Calculated properties

Al2Ni3Ti (space group #164) by r²SCAN -> electronic DOS at the Fermi energy 0.55 per eV per atom